DFT results

Crystal & Space group & Case & Theory & Remark & Average outward displacement of the defect's nearest neighbors [Å] & Maximum change in position of a host atom [Å] \\
\hline
Hf3Zr3ZnBi2 & P31m & Bi_Zr[0], 27 atoms per supercell & r2SCAN & - & 0.042 & 0.233 \\
Sr2NiGe2 & C2/m & neutral Ni vacancy, 30-atom cell & r2SCAN & - & 0.300 & 0.373 \\
La2RhPtP2 & P3m1 & V_Rh[0], 54 atoms per supercell & r2SCAN & - & 0.060 & 0.132 \\
Si8C7Ge & Pmm2 & V_C[0] (site 5 of 5), 64 atoms per supercell & r2SCAN & - & -0.069 & 0.244 \\
TaWMo4P6 & P1 & neutral P vacancy (site 1 of 2), 36-atom cell & r2SCAN & - & 0.016 & 0.067 \\
Ag2HgSnS3Te & Cm & V_Te[0], 32 atoms per supercell & HSE06 & - & 0.216 & 0.778 \\
FeNi7 & P4/mmm & V_Ni[0] (site 3 of 3), 32 atoms per supercell & r2SCAN & - & -0.024 & 0.037 \\
GeSiC & P-3m1 & Si_Ge[0], 24 atoms per supercell & r2SCAN & - & -0.061 & 0.088 \\
La2Cd2PSbO2 & P4mm & Cd_Sb[0], 32 atoms per supercell & r2SCAN & - & -0.024 & 0.094 \\
magnesium carbonate (MgCO3) & P321 & V_Mg[0] (site 1 of 2), 45 atoms per supercell & r2SCAN & - & 0.135 & 0.138 \\
ZrPdNiSn & F-43m & Ni_Sn[0], 32 atoms per supercell & r2SCAN & - & -0.082 & 0.415 \\
Cd5HgSe4Te2 & Cm & neutral Se vacancy (site 1 of 4), 36-atom cell & HSE06 & - & -0.224 & 0.997 \\
Pb2SSe & Pm & Se_S[0] (site 1 of 3), 24 atoms per supercell & PBEsol & - & 0.053 & 0.120 \\
HfZr2Se3Te3 & P3m1 & neutral Te vacancy (site 2 of 3), 36-atom cell & r2SCAN+D3(BJ) & - & 0.011 & 0.028 \\
Ga2Al2P3As & Cmm2 & neutral P-on-As antisite, 32-atom cell & r2SCAN & - & -0.059 & 0.061 \\
MgScNi4 & F-43m & V_Sc[0], 24 atoms per supercell & r2SCAN & - & -0.037 & 0.315 \\
TiIr4Zn2Ga & P4/mmm & V_Ti[0], 32 atoms per supercell & r2SCAN & - & -0.011 & 0.045 \\
MgCd5Te6 & P2 & Cd_Te[0] (next to 4 Cd), 24 atoms per supercell & r2SCAN & - & -0.107 & 0.989 \\
Ga2Al4N5As & Cm & neutral Al-on-Ga antisite (next to 4 N), 24-atom cell & r2SCAN & - & -0.047 & 0.054 \\
Ga5AlAsSb5 & P3m1 & V_Ga[0] (site 2 of 5), 36 atoms per supercell & r2SCAN & - & -0.293 & 0.324 \\
MgCdZn2O4 & Cmmm & V_Cd[0], 32 atoms per supercell & r2SCAN & - & 0.056 & 0.134 \\
Y8GeAs4S3 & R-3m & As_S[0], 32 atoms per supercell & r2SCAN & - & -0.002 & 0.021 \\
CsNaC2 & Pbcm & V_C[0] (5-fold site), 32 atoms per supercell & r2SCAN & doubtful: a label or description may not fit the structure that was computed & -0.374 & 0.382 \\
PtPd12Sn3 & P4/mmm & V_Pd[0] (site 3 of 5), 32 atoms per supercell & r2SCAN & - & -0.041 & 0.070 \\
Sr5Pd2Ag & Fmmm & neutral Ag-on-Pd antisite, 32-atom cell & r2SCAN & - & 0.064 & 0.081 \\
LiLa2CuO2S2 & P-4m2 & neutral La vacancy, 32-atom cell & PBEsol & - & 0.224 & 0.228 \\
In2Ga5P2As5 & Cm & In_As[0] (site 1 of 5), 42 atoms per supercell & r2SCAN & - & 0.120 & 0.148 \\
InGa3Al2P6 & Pmm2 & V_P[0] (site 6 of 6), 24 atoms per supercell & r2SCAN & - & -0.120 & 0.744 \\
La2WO6 & P21/c & V_La[0], 36 atoms per supercell & HSE06 & - & 0.227 & 0.560 \\
Hf2Ni9Sn & P4/mmm & V_Ni[0] (site 3 of 4), 48 atoms per supercell & r2SCAN & - & -0.004 & 0.077 \\
CaPt3P & I4mm & V_P[0], 25 atoms per supercell & r2SCAN & - & -0.078 & 0.085 \\
In7AlAs8 & R3m & V_As[0] (site 7 of 8), 48 atoms per supercell & r2SCAN & - & -0.326 & 0.388 \\